[r2SCAN+U] Zn2Cr2O7 (space group C2/c): mean phonon frequency = 360 cm-1, Debye temperature of the mean phonon frequency = 691 K, widest phonon gap = 42 cm-1, zero point energy = 67.0 meV/atom, isochoric specific heat at 298 K = 0.602 J/(g K)
[r2SCAN] monoclinic Cr3Sn2Se8 (space group C2/m): mean phonon frequency (Cr) = 209 cm-1, mean phonon frequency (Sn) = 114 cm-1, mean phonon frequency (Se) = 139 cm-1
[r2SCAN] Ag3SnP7 (space group P21/m): mean phonon frequency (Ag) = 94 cm-1, mean phonon frequency (Sn) = 122 cm-1, mean phonon frequency (P) = 308 cm-1
[r2SCAN+rVV10] rhombohedral cadmium(II) chloride (space group R-3m): mean phonon frequency (Cd) = 99 cm-1, mean phonon frequency (Cl) = 174 cm-1
[r2SCAN+U+rVV10] CsTiCl3 (space group C2/m): mean phonon frequency = 149 cm-1, Debye temperature of the mean phonon frequency = 285 K, widest phonon gap = 0 cm-1, zero point energy = 27.7 meV/atom, isochoric specific heat at 298 K = 0.411 J/(g K)
[r2SCAN] L10 VPt: mean phonon frequency (V) = 217 cm-1, mean phonon frequency (Pt) = 128 cm-1
[r2SCAN] tetragonal manganese thiogallate (space group P-42m): mean phonon frequency (Mn) = 167 cm-1, mean phonon frequency (Ga) = 180 cm-1, mean phonon frequency (S) = 260 cm-1
[r2SCAN] monoclinic Sr2PdScO6 (space group P21/c): mean phonon frequency (Sr) = 119 cm-1, mean phonon frequency (Pd) = 273 cm-1, mean phonon frequency (Sc) = 261 cm-1, mean phonon frequency (O) = 383 cm-1